DFT results

PbSiS2Se2 (space group C2), on the lattice of GeSiS2Se2; WC; calculated smallest direct gap: 0.347 eV
BaAg₂Sb₄ (space group Fddd); DFT (r2SCAN) (remark: doubtful: it relaxed to a cell whose proportions differ from the given one's by over 8%); DOS near EF (about ±0.4 eV): 0.108 states/eV per atom
InGa₃N₃Sb (space group Pm); r²SCAN+rVV10; calculated band gap: 0.00 eV
Ta₃Tl (space group P4/mmm); DFT (r2SCAN); volume per atom: 18.9 A^3/atom
pyrochlore Lu₂Zr₂O₇ (space group Fd3̄m); DFT (PBEsol); bulk modulus: 178 GPa
Ni₄Bi₃PTe₄ (space group P3m1); rVV10; vt (polycrystal): 1.450 km/s; elastic Debye temperature θD: 167.8 K
HfNbMo₂ (space group Fm3̄m); SevenNet-0 (machine-learned potential) (remark: without LO-TO splitting); highest Γ-point phonon frequency: 123 cm^-1
beta-MoB₂; hybrid DFT (HSE06); lowest zone-center optical phonon frequency (negative if imaginary): 199.7 cm^-1